According to hybrid DFT (HSE06), an O vacancy–F complex near the amorphous Al2O3/bixbyite In2O3(001) interface (a-Al2O3 side of interface 1, d = 1.2 Å) (remark: one site in one model; shallow levels aren't counted) has a q (stable for all EF in the bixbyite In2O3 gap) of 1 e.